First-principles data

| crystal | space group | system | functional | remark | migration barrier for interstitial Cu along the easiest path [eV] |
|---|---|---|---|---|---|
| La3GaO6 | #36 | - | r2SCAN (on a learned potential's structures, which DFT didn't relax again where its forces were small, with any size correction from that potential's own relaxations) | - | 0.274 |
| CdSiN2 | #33 | - | r2SCAN (on a learned potential's structures, which DFT didn't relax again where its forces were small, with any size correction from that potential's own relaxations) | - | 0.807 |
| silicocarnotite-type Ca3Y2Si3O12 | - | ion: Cu, by: interstitial, directions: 1 | r2SCAN (on a learned potential's structures, which DFT didn't relax again where its forces were small, with any size correction from that potential's own relaxations) | - | 1.53 |
| La3YO6 | #206 | ion: Cu, by: interstitial, directions: 1 | r2SCAN (on a learned potential's structures, which DFT didn't relax again where its forces were small, with any size correction from that potential's own relaxations) | - | 1.401 |
| Ca3SbBO3 | #194 | - | r2SCAN (on a learned potential's structures, which DFT didn't relax again where its forces were small, with any size correction from that potential's own relaxations) | - | 0.298 |
| barium zirconium borate | #167 | - | r2SCAN (on a learned potential's structures, which DFT didn't relax again where its forces were small, with any size correction from that potential's own relaxations) | - | 0.174 |
| RaSrNb4N8 | #162 | - | r2SCAN (on a learned potential's structures, which DFT didn't relax again where its forces were small, with any size correction from that potential's own relaxations) | - | 0.811 |
| hafnium carbodiimide | #60 | - | r2SCAN (on a learned potential's structures, which DFT didn't relax again where its forces were small, with any size correction from that potential's own relaxations) | - | 0.577 |
| Ba3Sc2O6 | I4/mmm | ion: Cu, by: interstitial, directions: 1 | r2SCAN (on a learned potential's structures, which DFT didn't relax again where its forces were small, with any size correction from that potential's own relaxations) | - | 0.231 |
| Zr3GeO8 | #121 | - | r2SCAN (on a learned potential's structures, which DFT didn't relax again where its forces were small, with any size correction from that potential's own relaxations) | - | 1.173 |
| spinel magnesium gallate | #227 | ion: Cu, by: interstitial, directions: 1 | r2SCAN (on a learned potential's structures, which DFT didn't relax again where its forces were small, with any size correction from that potential's own relaxations) | - | 0.2 |
| Zr2N2S | P-3m1 | ion: Cu, by: interstitial, directions: 1 | r2SCAN (on a learned potential's structures, which DFT didn't relax again where its forces were small, with any size correction from that potential's own relaxations) | - | 1.315 |
| NaCdVO4 | #63 | - | r2SCAN (on a learned potential's structures, which DFT didn't relax again where its forces were small, with any size correction from that potential's own relaxations) | - | 0.24 |
| Sr3Sn2O7 | #139 | - | r2SCAN (on a learned potential's structures, which DFT didn't relax again where its forces were small, with any size correction from that potential's own relaxations) | here with no correction for the supercell's size | 0.402 |
| Ba3TiO5 | I4/mcm | - | r2SCAN (on a learned potential's structures, which DFT didn't relax again where its forces were small, with any size correction from that potential's own relaxations) | here with no correction for the supercell's size | 0.513 |
| SrGeO3 | Pm-3m | - | r2SCAN (on a learned potential's structures, which DFT didn't relax again where its forces were small, with any size correction from that potential's own relaxations) | - | 0.995 |
| LaAlGe2O7 | #14 | - | r2SCAN (on a learned potential's structures, which DFT didn't relax again where its forces were small, with any size correction from that potential's own relaxations) | - | 0.885 |
| NaYMg30O32 | #123 | - | r2SCAN (on a learned potential's structures, which DFT didn't relax again where its forces were small, with any size correction from that potential's own relaxations) | here with no correction for the supercell's size | 0.618 |
| EuLu2O4 | #62 | - | r2SCAN (on a learned potential's structures, which DFT didn't relax again where its forces were small, with any size correction from that potential's own relaxations) | - | 0.488 |
| BiMgO3 | #146 | - | r2SCAN (on a learned potential's structures, which DFT didn't relax again where its forces were small, with any size correction from that potential's own relaxations) | - | 1.004 |
| indium disilicate | #12 | - | r2SCAN (on a learned potential's structures, which DFT didn't relax again where its forces were small, with any size correction from that potential's own relaxations) | - | 0.628 |
| GaAl7O12 | R-3 | - | r2SCAN (on a learned potential's structures, which DFT didn't relax again where its forces were small, with any size correction from that potential's own relaxations) | - | 1.691 |
| fergusonite terbium tantalate | - | - | r2SCAN (on a learned potential's structures, which DFT didn't relax again where its forces were small, with any size correction from that potential's own relaxations) | - | 0.78 |
| LaHfSbO6 | #149 | - | r2SCAN (on a learned potential's structures, which DFT didn't relax again where its forces were small, with any size correction from that potential's own relaxations) | here with no correction for the supercell's size | 0.272 |
| Gd3YO6 | #206 | ion: Cu, by: interstitial, directions: 1 | r2SCAN (on a learned potential's structures, which DFT didn't relax again where its forces were small, with any size correction from that potential's own relaxations) | - | 0.986 |